Calculations on interstitial P diffusion in ditantalum nitride (Ta2N) (No. 162) (stable configuration: substitutional P on the N sublattice plus the ejected N atom) with RPBE on rescaled r2SCAN geometries (remark: not checked against measurements; the lowest interstitial has a host atom off its site, which may take a high barrier to reach; in the undisturbed crystal it would dissolve less, bind to vacancies more strongly and perhaps move faster; reaching this path from the most stable site may cost more) yield a diffusion barrier in the (001) plane without zero-point correction of 2.50 eV and an activation energy for migration in the (001) plane including r2SCAN zero-point energy of 2.46 eV. Calculations on an In atom (bonded to 5 O; 3.14 Å from the defect) at an O vacancy holding two H (charge 0; as two H on metals; the missing O was bonded to 2 In and 1 Ga; nearest metals Ga at 1.8 Å, In at 2.1 Å, In at 2.5 Å, Ga at 3.0 Å and Zn at 3.0 Å) in amorphous In-Ga-Zn-O (In:Ga:Zn = 2:3:1) with LAK on r2SCAN geometries (remark: such values missed their lab check, which had only other elements; a learned potential made the glass) yield a ¹¹⁵In quadrupole coupling C_Q (eQV_zz/h) of -224 MHz. With DFT-PBEsol, we obtain for the band of the antisymmetric deformation of CH3 bonded to Ru and Si (mixed with the antisymmetric deformation of CH3 bonded to Si; the higher in wavenumber of 2 such; 2 modes per cell) at the reacting site after the step SiHMe3 → SiMe3* + H* on pristine Ru(0001) (1.0 nm² supercell) (remark: such values missed their lab check in r2SCAN+rVV10; the product may have lower forms) an intensity-weighted mean harmonic frequency of 1369 1/cm. With DFT-HSE06, we obtain for the (Mn_Ga–V_Ga) defect complex in gallium nitride (GaN) (most stable configuration of each charge state) (remark: the spin is unsure; not checked against measurements) a lowest of the three principal elastic dipole components, charge -1, Fermi level pinned to the VBM (positive = lattice dilation) of -1.3 eV, a second-largest principal value of the elastic dipole tensor P_ij at q = -1 with the Fermi level at the valence band edge (positive sign for expansion) of 3.6 eV and a maximum eigenvalue of the elastic dipole tensor P_ij for q = -1 and E_F = E_VBM (positive = expansive) of 7.3 eV. Calculations on the reaction CH3NH2* → CH3NH* + H* on Al-terminated NiAl(100) with harmonic transition-state theory on r2SCAN+rVV10//rev-vdW-DF2 (remark: the same calculation in rev-vdW-DF2 missed its lab check on barriers) yield a log10 of the forward rate constant in s⁻¹ at 200 °C of 5.1, a log10 of the forward rate constant in s⁻¹ at 300 °C of 6.6, a log10 of the forward rate constant in s⁻¹ at 400 °C of 7.6, a 300 °C reverse rate constant per site at unit coverages, log10(k/s⁻¹) of -2.3 and a log10 of the fraction of gas-phase collisions with the surface that lead to reaction at 300 °C of 0.0. Calculations on SiF3 adsorbed on Si-terminated IrSi(011) (axes b < a < c) precovered with 5.1 Cl per nm² (1.57 nm² cell) with r2SCAN+rVV10//rev-vdW-DF2 (remark: the same calculation in rev-vdW-DF2 missed its lab check on clean surfaces) yield an energy of formation from HF(g), SiH4(g) and H2(g) of -4.96 eV and a shift in adsorption energy vs. the clean surface (positive if weaker) of 0.60 eV. With harmonic transition-state theory on RPBE//rev-vdW-DF2, we obtain for the decomposition of Ni(PF3)4* to Ni(PF3)3* + PF3* on CH3-covered Ni/Si-terminated NiSi(111) at 3.9 CH3/nm² (1.54 nm² surface supercell) (remark: the barrier may be too high, as the path starts above the reactants' lowest state; may be too fast, as any rise to the separated fragments isn't counted) a base-10 logarithm of the reaction probability per incident gas molecule at 300 °C, if not blocked by the layer of -30.4. Calculations on HfI3* → HfI2* + I* on Hf/N-terminated HfN(100) with r2SCAN+rVV10//rev-vdW-DF2 (remark: the same calculation in rev-vdW-DF2 missed its lab check) yield a transition-state energy relative to the adsorbed reactant of 0.26 eV. Calculations on InAlP2 (P-4m2) with Cd on 12.5% of the Al sites (1.4×10²¹ cm⁻³) (ordered alloy, periodic array of neutral dopants, at the undoped r2SCAN lattice, no spin-orbit coupling) with HSE06 on r2SCAN geometries (remark: not checked against measurements) yield a Fermi level position below the VBM in a rigid-band model of the undoped host with the same number of holes of 0.306 eV and a rigid-band density of states at the Fermi level of the undoped host at the same hole concentration of 9e+21 per eV per cm³. With r2SCAN on HSE06 geometries, we obtain for Ge on Al's site next to Ge on Al's site in wurtzite AlN (P63mc) (charge -1, spin 1/2, about Cs symmetry, nucleus: Ge with 4 N at 1.88 to 2.01 Å, part of the defect and with the most spin) (remark: this charge is never the stable one) an e²qQ/h of ⁷³Ge of -33.6 MHz and a N↑ − N↓ in the atom's Voronoi cell of 0.284 electrons. With DD-RSH-CAM, we obtain for Cd on Zn's site in MgZnO2 (Pmc21) (an ordered alloy) (remark: a charge may not be stable; a further charge may be stable) a q_max (stable charge states) of 1 e. Calculations on the (Al_Zn–Li_Zn) defect complex in zinc oxide (ZnO) (charge 0, Cs symmetry, local vibrational mode: the 4th highest of 10, mostly of atoms other than the defect's Al and Li) with DFT-r2SCAN yield a fractional contribution to the mode's kinetic energy from the larger contributor of 2 oxygen atoms 1.80 Å from the defect's aluminum of 0.36, a proportion of the vibrational mode's kinetic energy carried by an O neighbour 1.80 Å away from the Al of the defect (lesser share of 2 such neighbours) of 0.23, a fraction of the mode's kinetic energy on one O atom 1.79 Å from the defect Al atom of 0.22, a fraction of the mode's kinetic energy on one O atom 1.76 Å from the defect Al atom of 0.10 and a proportion of the vibrational mode's kinetic energy localised on the aluminum of the defect of 0.04. Calculations on the reaction O-Ta(NMe2)2(OH)2* + H2O → O-Ta(NMe2)(OH)3* + HNMe2 (co-reactant's ligand exchange; following O-H* + Ta(NMe2)5 → O-Ta(NMe2)4* + HNMe2 and then O-Ta(NMe2)4* + H2O → O-Ta(NMe2)3(OH)* + HNMe2 and then O-Ta(NMe2)3(OH)* + H2O → O-Ta(NMe2)2(OH)2* + HNMe2; the grafted Ta is bonded to one O and one OH of the surface) on α-cristobalite SiO2(101) with 4.9 single silanols per nm² (1.63 nm² cell) with transition-state theory on HSE06-D3(BJ)//r2SCAN+rVV10 with a ωB97M-V cluster correction (remark: r2SCAN+rVV10 missed its lab check on barriers; the products lie above the transition state) yield a log10(r/s⁻¹) per free site from the gas at 1 Torr and 200 °C of 4.6, a log10(r/s⁻¹) per free site from the gas at 1 Torr and 300 °C of 4.1, a log10(r/s⁻¹) per free site from the gas at 1 Torr and 400 °C of 3.7, a log10 surface reaction rate constant (s⁻¹, from the adsorbed state, 100 °C) of 7.6, a log10 surface reaction rate constant (s⁻¹, from the adsorbed state, 200 °C) of 8.6 and a log10 surface reaction rate constant (s⁻¹, from the adsorbed state, 300 °C) of 9.3. Calculations on an O atom (bonded to 1 In, 1 Ga and 2 Zn; 3.76 Å from the defect) at interstitial H (charge -1; as a hydroxyl; nearest metals Zn at 2.3 Å, In at 2.5 Å, Ga at 2.8 Å, In at 3.0 Å and Zn at 3.2 Å) in amorphous In-Ga-Zn-O (In:Ga:Zn = 5:1:6) with DFT-r2SCAN (remark: not checked against measurements; a learned potential made the glass; it may ionize in a larger cell; metals trap two of the electrons, and in HSE06 such forms are almost never as stable as charge +1; includes a lasting rearrangement of the glass; without the cell's charged background, about 0.2 eV higher per unit of positive charge; with the core hole its sign may differ) yield an O 1s binding energy shift without final-state effects, relative to the O average in the defect-free film of 0.69 eV and a defect-induced initial-state shift in the O 1s binding energy of the same atom of 0.49 eV. With harmonic transition-state theory on rev-vdW-DF2, we obtain for the reaction MoO2Br2* → MoO2Br* + Br* on Si-terminated tetragonal MoSi2(112) precovered with 6.5 Br per nm² (1.24 nm² cell) (remark: this method missed its lab check on clean surfaces' barriers; the layer has a lower arrangement that the search missed; the surface itself rearranges; no saddle, and the path may rise further; may be too fast, as any rise to the separated fragments isn't counted) a base-10 logarithm of the reaction probability per incident gas molecule at 300 °C, if not blocked by the layer of 0.0. With HSE06 on r2SCAN+rVV10 geometries, we obtain for polar orthorhombic (Pca21) ZrO2 with Lu on 6.25% of the cation sites and compensating vacancies on 1.56% of the O sites ((111) film at 0% biaxial strain, one quasi-random Zr30Lu2O63 cell, uniform polarization reversal with oxygen crossing the cation planes, through Pbcm) (remark: not checked against measurements) a barrier height for polarization switching of 168.4 meV per formula unit. Calculations on an In atom (bonded to 5 O; 3.21 Å from the defect) at an O vacancy holding one H (charge -1; as H on metal; the missing O was bonded to 1 In, 2 Ga and 1 Zn; nearest metals Ga at 1.6 Å, Ga at 1.6 Å, Zn at 2.1 Å, In at 2.1 Å and In at 3.7 Å) in amorphous In-Ga-Zn-O (In:Ga:Zn = 2:1:1) with DFT-r2SCAN (remark: such values missed their lab check, which had only other elements; a learned potential made the glass; it may ionize in a larger cell; metals trap two of the electrons, and in HSE06 such forms are almost never as stable as charge +1) yield a ¹¹⁵In quadrupole coupling C_Q (eQV_zz/h) of -132 MHz and a quadrupolar asymmetry parameter η_Q of 0.75. With DFT-PBEsol, we obtain for the band of the Hf-O stretch of OH bonded to Hf (mixed with the torsion of OH bonded to Hf; one mode per cell) at the reacting site before the step O-H* + GaEt3 → O-GaEt2* + C2H6 on OH-covered monoclinic HfO2(-111) (2.3 terminal OH nm⁻², 2.3 bridging OH nm⁻²) (1.3 nm² supercell) (remark: not checked against measurements; rough, from few k-points) an integrated IR absorption intensity per cell, summed over both in-plane polarisations of 26 km/mol. Calculations on an O atom (bonded to 3 Zr at 2.00 to 2.10 Å; 2.5 Å from the defect's centre; 1.5 Å into the amorphous ZrO2 from the interface) at an O vacancy (charge 0; 1.9 Å into the amorphous ZrO2 from the interface) in a stack of amorphous ZrO2 film on amorphous Al2O3 with PBEsol ΔSCF on HSE06 geometries (remark: atoms' shifts narrowly missed their lab check; one small model of the interface) yield an O 1s binding energy shift relative to the average inside the defect-free amorphous ZrO2 of 0.23 eV, an O 1s binding energy shift due to initial-state effects, relative to the line averaged over the interior of the amorphous ZrO2 before the defect is introduced of 0.08 eV and a screening contribution to the O 1s binding-energy shift with respect to the average inside the a-ZrO2 without the defect of 0.15 eV. With ωB97X-D3(BJ), we obtain for the complex between the products In(PH2)F2 and HF of the gas-phase InF3 + PH3 protolysis (singlet state) a ΔS with respect to the free reactants at 298 K and 1 bar of -122.4 J/(mol K), a F–H bond length (additional bond between the reactants) of 1.46 Å, a Mayer bond order of the additional F–H bond between the two reactants of 0.20 and a Hirshfeld partial charge summed over the first reactant's atoms of -0.16 e. With PBEsol on HSE06 geometries, we obtain for Si on La's site next to interstitial O in hexagonal La2O3 (P-3m1) (charge 0, spin 1/2, about C1 symmetry, nucleus: O with 1 O at 2.20 Å and 5 La at 2.49 to 2.84 Å, with the most spin) (remark: this charge is never the stable one) an isotropic ¹⁷O HFCC of -60.4 MHz, an electron–nuclear dipolar coupling constant T for ¹⁷O (A∥ = A_iso + 2T) of -69.6 MHz, a ¹⁷O C_Q of -6.87 MHz and a N↑ − N↓ in the atom's Voronoi cell of 0.470 electrons. With r2SCAN with a full core hole, we obtain for an O atom (neighbours Ga at 1.85 Å (which has 5 O), Ga at 1.89 Å (4 O), Ga at 1.90 Å (5 O); 2.39 Å from the defect) at an O vacancy (charge +2; the missing O was bonded to 4 Ga; nearest metals Ga at 2.0 Å, Ga at 2.1 Å, Ga at 2.5 Å, Ga at 2.7 Å and Ga at 3.1 Å) in amorphous form of Ga2O3 (1 eV broadening, energies calibrated against the measured ZnO peak) (remark: not checked against measurements; a learned potential made the glass) a cross section at the 1st of 3 maxima in the O K-edge NEXAFS spectrum of 1.36 Mb, a X-ray absorption cross-section σ at the 2nd of 3 O K-edge peaks of 1.02 Mb and a photoabsorption cross-section σ at the 3rd of 3 O K-edge peaks of 0.46 Mb. Calculations on defect complex of an oxygen vacancy and an added hydrogen atom near the a-HfO2/a-Al2O3 heterointerface (at a depth of 0.1 Å in amorphous Al2O3 from interface 1) with DFT-HSE06 (remark: one site in one model; the defect moves or rebonds away from this site; a lower structure may be missing; the passivant doesn't stay bonded at the defect; its depth differs with its charge; not checked against measurements) yield an E_B, positive when bound, relative to interstitial H 5.8 Å deep in amorphous HfO2, E_F at the centre of the amorphous HfO2 gap of -0.45 eV. Calculations on near-interface N_O in a-SiO2/a-InGaZnO4 (model 2) (at a depth of 3.5 Å in amorphous InGaZnO4 from interface 2) with HISS (remark: one site in one model; a metastable level in HSE06; includes a wider rearrangement of the stack; the same calculation in HSE06 missed its lab check) yield a (+2/+1) charge transition level above the a-InGaZnO4 VBM of 1.89 eV. Calculations on a hydroxyl's O at an O vacancy holding two H (charge +2) in amorphous In-Ga-Zn-O (In:Ga:Zn = 10:1:1) with LAK ΔSCF on r2SCAN geometries (remark: a learned potential made the glass; some sites include a lasting rearrangement of the glass) yield a 1σ scatter in ΔE_B(O 1s) over 7 sites of 0.28 eV. With PBEsol on r2SCAN geometries, we obtain for interstitial Si diffusion in zirconium diboride (ZrB2) (No. 191) (remark: not checked against measurements; a lower path may be missing) a migration barrier within the (001) plane of 4.29 eV. Calculations on the (P_Ge–V_Ge) defect complex in α-quartz germania (charge -1, C1 symmetry, local vibrational mode: the highest of 6 found about its light atoms, mainly a stretch of O-P) with DFT-r2SCAN (remark: further local modes may be missing) yield a fraction of the mode's kinetic energy on one O atom 1.46 Å from the defect P atom of 0.57, a proportion of the vibrational mode's kinetic energy localised on the phosphorus of the defect of 0.41 and a vibration angle of the defect's P atom with respect to the c-axis of 43 deg. Calculations on a C atom (in C2H5; bonded to 2 H and C, and to Si of the surface) of reacted ZnEt2 (split into C2H5Zn (on N) and C2H5 (on Si)) on bare (10-10) β-Si3N4 (coverage 0.76 × 10¹⁴ cm⁻²) with r2SCAN+rVV10 (remark: other products may be lower) yield a d_C-H of 1.10 Å, a d(C–C) of 1.53 Å, an adsorbate–substrate bond distance d(C–Si) of 1.85 Å and a height along the surface normal, measured from the adsorbate-free slab's topmost heavy atom of 2.3 Å. With PBEsol + harmonic transition-state theory on rescaled r2SCAN geometries and vibrations, we obtain for interstitial P diffusion in dinickel silicide (Ni2Si) (No. 62) (P on the Si site with that atom kicked out in the ground state, along the fastest diffusion direction, [010], PH3 and H2 at 1 bar each, assuming a dilute solution and no compound formation) (remark: not checked against measurements; the lowest interstitial has a host atom off its site, which may take a high barrier to reach; in the undisturbed crystal it would dissolve less, bind to vacancies more strongly and perhaps move faster; the small cell strains the saddle, raising its energy; reaching this path from the most stable site may cost more) a log10 permeability in atoms/(m·s) at 100 °C of -29.5, a log10 permeability in atoms/(m·s) at 400 °C of -6.1 and a log10 permeability in atoms/(m·s) at 800 °C of 4.9. With DFT-PBEsol, we obtain for interstitial Au diffusion in cubic boron nitride (path: the lowest for long-range travel, charge -1) (remark: not checked against measurements) an activation energy for migration of 5.24 eV, a pressure derivative of the migration barrier, dE_m/dP of 2.6 Å³, a minimum ∂E_m/∂ε_biax over orientations, (001) plane, tensile strain positive of -205 meV/%, a strain derivative of the migration barrier for biaxial strain in the (001) plane (tensile positive), maximum over orientations of 29 meV/%, a smallest signed change in migration barrier per unit tensile strain over all orientations, uniaxial stress along [110] of -235 meV/% and a (∂E_m/∂ε)_max over orientations, uniaxial stress along [110], tension positive of 61 meV/%. With r2SCAN+rVV10, we obtain for a free-standing (111) slab of polar orthorhombic (Pca21) ZrO2 with 5 cation layers (polar axis [001], HF-covered surfaces (1 HF/46 Å² each)) (remark: not checked against measurements; it may have no barrier to the lower form; sensitive to the arrangement of H; only metastable) a vacuum level difference between the polar faces (positive minus negative) of -1.29 eV. With RPBE//rev-vdW-DF2, we obtain for the dissociation of adsorbed MoO2Br2 into adsorbed MoOBr2 and O on CO-precovered Mo(110) (10.7 CO per nm²) (1.12 nm² surface supercell) (remark: the saddle has no imaginary mode on a rigid slab; further bonds break past the saddle) a ΔΔE_TS (covered − clean, each vs. gas phase) of 5.65 eV.